post-aragonite SrCO3 (Pmmn) by DD-RSH-CAM with spin-orbit coupling -> calculated excess of the least direct gap over the band gap by DD-RSH-CAM 0.12 eV